Simulation summary

1. Rh4Be3Al intermetallic (Im-3m, #229), (310) surface: r²SCAN surface energy σ 2.49 J/m²
2. LiLuF4 (lithium lutetium fluoride) (Pnma, #62): HSE06 theoretical minimum direct energy gap 9.79 eV; vs experiment: LiLuF4 (scheelite, I41/a): band gap = 10.4 eV (single crystal)